| formula | symmetry | system | theory | result |
|---|---|---|---|---|
| Na2CuAs | Cmcm | +1% uniaxial strain along [001] | r2SCAN | energy relative to the unstrained cell 0.321 meV/atom; uniaxial stress, positive in tension 0.490 GPa |
| monoclinic Cu2CdGeSSe3 | Cm, #8 | - | r2SCAN | energy of formation -0.45 eV per atom |